At the PBE0-D3(BJ) level, gaseous Zr(NEtMe)(OMe)3 shows a dipole moment of 0.40 D, a highest occupied molecular orbital eigenvalue, ε_HOMO of -5.86 eV, a computed HOMO–LUMO gap of 5.61 eV, a zero-point vibrational correction of 612.9 kJ mol⁻¹, an absolute entropy at 298 K (standard state) of 587 J/(mol K) and a wavenumber of the strongest IR-active mode in the harmonic approximation of 1209 cm^-1.
According to ωB97M-V without VV10//ωB97X-D3(BJ), gaseous CrO (name: chromium monoxide) has a dipole moment of 4.42 D.